DFT results

formula & system & method & remark & computed band center of the Te p-derived in-gap state above the valence band edge [eV] & computed onset of the Te p impurity band in the band gap, measured from the valence band top [eV] & computed E$_{top}$ − E$_{VBM}$ of the Te p level in the gap [eV] & occupation of the in-gap Te p state [%] & percentage of the Te p defect level within the gap projected onto Te [%] \\
\hline
tellurium-doped diamond (Fd-3m, 0.781% of C sites substituted, 1.4×10²¹ cm⁻³) & neutral dopants in a periodic supercell, lattice constants fixed at the undoped r2SCAN values, 3m site symmetry, without SOC & LAK on r2SCAN geometries & not checked against measurements; another form is close in energy, and other methods may prefer it & 3.93 & 3.65 & 4.10 & 100 & 36 \\